Calculated properties

The (10$\bar{1}$0) surface of AlVC$_2$ (space group No. 186) (11.4 Å thin film) was studied in PET-OMat-S (machine-learned potential), where its E$_{surf}$ equals 1.71 J/m².
Within GGA-PBE, the (010) surface of CoAuSe4 (space group P21/c) (9.0 Å film) is found to have an E$_{surf}$ of 0.31 J/m².
The (100) surface of MnP-type platinum monosilicide (5.6 Å thin film) was studied in GGA-PBE (remark: doubtful: it includes the strain energy of another functional's geometry), where its E$_{surf}$ equals 1.48 J/m².
The (110) surface of LaPtGe (space group No. 109) (7.6 Å thin film) was studied in r²SCAN (remark: doubtful: it includes the strain energy of another functional's geometry), where its E$_{surf}$ equals 1.10 J/m².